DFT results

elementary step HCOOH* → HCOO* + H* on O-covered Mo(110) with 6.2 preadsorbed O atoms per nm², 1.12 nm² cell by RPBE//rev-vdW-DF2 (remark: not checked against measurements; the layer rearranges into a higher form than its reference, and a lower one may exist) => reaction energy at infinite separation of the adsorbed species -1.14 eV
the reaction Ru(EtCp)(dmpd)* → Ru(cyclo[C(CHCH3)CHCHCHCH])(dmpd)* + H* on Ru(0001), dmpd: 2,4-dimethylpentadienyl by r2SCAN+rVV10//rev-vdW-DF2 (remark: this method puts whole depositions too far uphill; an adsorbed state has a lower form, perhaps behind a barrier) => reaction energy at infinite separation of the adsorbed species -3.01 eV
amorphous SiO2 surface bearing 4.1 OH groups per nm², reaction O-H* + SiH(NMe2)3 → O-SiH(NMe2)2* + HNMe2 (SiH(NMe2)3 = tris(dimethylamino)silane), 1.45 nm² cell by rev-vdW-DF2//r2SCAN+rVV10 (remark: not checked against measurements; one patch of a glass that a learned potential made; the slab has a lower form) => energy of the adsorbed products relative to the separated reactants -1.13 eV, ΔEr for non-interacting reactants going to non-interacting products -0.92 eV, energy required to desorb the gaseous product 0.21 eV